[PBE0] SSe₂Te₃Zn₆ [P3m1], neutral interstitial zinc (Znᵢ), 36-atom supercell: theoretical widest gap near the Fermi level = 2.179 eV, theoretical gap between filled and empty levels = 2.179 eV
[rVV10] Mo₂S₅Se₅W₃ [Cm], two-dimensional crystal, 1L (remark: doubtful): ionization energy = 5.5 eV
[PET-MAD-S 1.6 (machine-learned potential)] AsLi₂NaO₄ (110) [Pmn2₁], d_slab = 8.4 Å: surface energy = 0.5 J/m²
[DFT-r2SCAN] MgCdZnS₃ (magnesium cadmium zinc sulfide) [C2], gallium substituting for cadmium (GaCd), 1 out of 5: theoretical widest gap near the Fermi level = 2.305 eV, theoretical gap between filled and empty levels = 0.000 eV
[DFT-r2SCAN] Ga2AlAs3 [P3m1], Si substituting for Al (site 2 of 2), 1 in 6: lattice constant a = 4.029 Å, lattice constant c = 19.53 Å, mean distance from the doped site to its 4 nearest neighbours = 2.424 Å, change in volume per atom = 0.405 %
[r2SCAN+SOC] Sc-Ru-Ga-Sn compound Sc₄Ru₂GaSn [R3̄m]: density of states within about 0.4 eV of the Fermi level = 0.479 states/eV per atom
[DFT-r2SCAN] Rh5Co8Ni3 [P3m1], Pt substituting for Co (site 1 of 8), 12.5% Pt: density of states within about 0.4 eV of the Fermi level = 0.940 states/eV per atom, spin polarisation near the Fermi level = -41.49 %, net spin moment of the cell = 17.87 μB, largest spin moment on one atom = 2.023 μB
[DFT-r2SCAN] Sn5S6 [C2/m], (110) surface, 11.8 Å film (remark: doubtful: the cells may differ in a second way, such as a distortion that only some of them made, so their differences needn't come from the stated change): surface energy = 0.1 J/m²